{"compound": "tetragonal strontium gold sulfide (SrAu2S2)", "space_group": "I41/amd, tetragonal", "system": "Sr_Au", "method": "r2SCAN+rVV10 with HSE06 band edges", "zero-phonon line for hole capture in charge state 0 [eV]": 1.77, "structural relaxation energy after a defect of charge 0 captures a hole [eV]": 0.27, "mean phonon energy ħω for hole capture at q = 0 [meV]": 12, "classical barrier ΔEb for non-radiative hole capture in the 0 charge state [eV]": 2.08, "emission peak energy for radiative hole capture in charge state 0 [eV]": 1.50, "full width at half maximum of the emission band at 300 K for hole capture at charge 0 [eV]": 0.28}